Crystal & Space group & Theory & Magnetic moment per atom [μB/atom] \\
\hline
Ni$_{3}$Mg$_{4}$O$_{8}$ & I4/mmm, tetragonal & HSE & 0.00 \\
Ga5Sb3O12 & Ia-3d & r²SCAN & 0.00 \\
Ta$_{2}$Th & P6$_{3}$/mmc, hexagonal & r²SCAN & 0.00 \\
half-Heusler CoNbGe & - & GGA-PBEsol & 0.00 \\
Cs3Sc2Te4 & P-3m1 & r2SCAN+rVV10 & 0.00 \\
NbNaN$_{2}$ & R32, rhombohedral & r²SCAN & 0.00 \\
ZnCdTeSe & R3m, rhombohedral & HSE06+D3 & 0.00 \\
MoTlO$_{3}$ & Pm$\bar{3}$m, cubic & r2SCAN+rVV10 & 0.00 \\
AcB2C & R-3m & r²SCAN & 0.00 \\
GaIn$_{4}$Mg$_{10}$Na$_{5}$Te$_{20}$ & Pmn2$_{1}$, orthorhombic & r2SCAN+rVV10 & 0.00 \\
Al$_{2}$HgTeSe$_{3}$ & P1, triclinic & r2SCAN+rVV10 & 0.00 \\
InBiBa$_{2}$S$_{5}$ & Pnma, orthorhombic & r2SCAN+rVV10 & 0.00 \\
Th3TiN4 & Pmmm & r²SCAN & 0.00 \\
Cu$_{2}$MgCaP$_{2}$ & P$\bar{3}$m1, trigonal & r2SCAN+rVV10 & 0.00 \\
ordered In$_{0.75}$Ga$_{0.25}$N & I$\bar{4}$2m, tetragonal & r²SCAN & 0.00 \\
Hf$_{5}$BN$_{3}$ & R3m, rhombohedral & r²SCAN & 0.00 \\
Bi$_{2}$Sr$_{9}$Te$_{6}$ & Cmcm, orthorhombic & r2SCAN+rVV10 & 0.00 \\
SnO$_{2}$ & Pbcn, orthorhombic & r²SCAN & 0.00 \\
CuHf$_{2}$Si$_{2}$PSe & P4/nmm, tetragonal & r2SCAN+rVV10 & 0.00 \\
W$_{3}$Bi$_{2}$O$_{12}$ & C2/c, monoclinic & HSE & 0.00 \\
Re$_{2}$Zn$_{4}$Te$_{5}$O$_{26}$ & R$\bar{3}$, rhombohedral & r2SCAN+rVV10 & 0.00 \\
ScHf8Zr12Nb6N27 & Fm-3m & r²SCAN & 0.00 \\
KBaBi & P63/mmc & r2SCAN+rVV10 & 0.00 \\
Sn$_{2}$CdHgLi$_{4}$S$_{8}$ & P$\bar{4}$, tetragonal & r2SCAN+rVV10 & 0.00 \\